First-principles data

r2SCAN meta-GGA predicts that a Zn atom (bonded to 4 O; 3.39 Å from the defect) at an O vacancy (charge +2; the missing O was bonded to 1 In, 1 Ga and 1 Zn; nearest metals Zn at 2.0 Å, In at 2.3 Å, Ga at 2.5 Å, Zn at 3.1 Å and In at 3.3 Å) in a-InGaZnO4 cooled at a rate of 270 × 10¹² K/s (remark: not checked against measurements; a learned potential made the glass; without the cell's charged background, about 0.2 eV higher per unit of positive charge; with the core hole its sign may differ) has an initial-state Zn 1s core-level binding energy shift relative to the Zn average in the defect-free film of 0.19 eV and an initial-state ΔBE(Zn 1s) vs. the same atom without the defect of 0.06 eV.